Compound	Case	Theory	Remark	Reaction energy with the products still adsorbed, referenced to the separated reactants [eV]	Overall reaction energy, separated reactants to separated products [eV]	Reaction energy for desorption of the gaseous product [eV]
methylated a-SiO2 representing SiOCH, with surface densities of 2.8 nm⁻² for Si-CH3 and 1.4 nm⁻² for OH	reaction C8H18O3P* + H2 → OctPO3H2 + H* at a full inhibitor layer of octylphosphonic acid (bound by OctPO3H2 + OH* → PC8H18O3* + H2O; 0.7 per nm²), supercell area of 1.45 nm²	HSE06-D3(BJ)//r²SCAN+rVV10	r2SCAN+rVV10 missed its lab check on layers' densities and losses; one patch of a glass that a learned potential made; the slab may have a lower form	0.85	1.75	0.91